Compound; Symmetry; Method; Transport spin polarization [%]
Rb2UPuS4; P2/m; r2SCAN+rVV10; 100
Hg2UF6; P-31m; r2SCAN+rVV10; -7
KCeInSe3; P2_1/m; r2SCAN+rVV10; -31
Cs3Na2ScF9; P-3m1; DFT-r2SCAN; -100
K2NbI8; C2/m; r2SCAN+rVV10; 8
Li4MnU3Se8; R-3m; DFT-r2SCAN; 100
BaU4O10; I4/mmm; r2SCAN+U; 100
Cs3Np3SnSe8; R-3m; r2SCAN+rVV10; 12
Cs3AgF7; P4/mbm; DFT-r2SCAN; 93
CuNiF2; R-3m; r2SCAN+U+rVV10; 2
K3SrAm2O6; C2/m; DFT-r2SCAN; 100
Cs2AgU3Se8; Cm; r2SCAN+rVV10; 100